Calculations on Pd5S2 (C2/c) with r²SCAN yield a principal EFG component V_zz at the S site of 1.48 ×10²¹ V/m², a η_Q(S) of 0.96, a S quadrupolar coupling magnitude of 2.48 MHz and a highest NQR transition frequency for S of 1.42 MHz.